Simulation summary

[DFT (PBEsol)] MnSb2F12, 2D sheet: calculated largest eigenvalue gap in the neighborhood of the Fermi level = 1.704 eV, calculated gap between the highest occupied and lowest unoccupied levels = 1.704 eV
[DFT (PBEsol)] Zn3SeTe2 (P3m1, No. 156), neutral Se antisite on the Te site (site 2 of 4), supercell of 36 atoms: mean outward relaxation of the nearest neighbours around the defect = -0.132 Å, largest host-atom relaxation distance = 0.135 Å